First-principles data

Task: estimate the PBE result for the TiN-gated AlN/GaN heterostructure (ε = −2.4%, barrier thickness 8 ML, In at channel plane 3) (remark: planes in order from the GaN).
Answer: areal carrier density 18.3 10¹²/cm², average barrier height 1.94 eV, smallest buckling amplitude among the nitride planes 0.61 Å, depth of the two-dimensional electron gas 5.99 Å and intersubband energy separation ΔE 1.16 eV

Q: What does PBE give for TaC on nitride planes Al·Al·Al·Al·Ga·Ga·Al·Ga·Ga·Al on GaN at +0% strain, In in channel plane 2 (remark: planes in order from the GaN)?
A: The areal carrier density is 0.000 10¹²/cm², the average barrier height is 1.72 eV and the smallest buckling amplitude among the nitride planes is 0.58 Å.

Task: estimate the LDA result for TiC on nitride planes Al·Al·Al·Al·Al·Al·Al·Al·Al·Al·Al on GaN at +0% strain, In in channel plane 5 (remark: planes in order from the GaN).
Answer: areal carrier density 17.8 10¹²/cm², average barrier height 2.24 eV, smallest buckling amplitude among the nitride planes 0.55 Å, depth of the two-dimensional electron gas 9.56 Å and intersubband energy separation ΔE 0.876 eV

Task: estimate the PBE result for NbN on nitride planes Al·Al·Al·Al·Al·Al on GaN at +0% strain, In in channel plane 3 (remark: planes in order from the GaN).
Answer: areal carrier density 16.5 10¹²/cm², average barrier height 1.63 eV, smallest buckling amplitude among the nitride planes 0.58 Å, depth of the two-dimensional electron gas 5.92 Å and intersubband energy separation ΔE 0.935 eV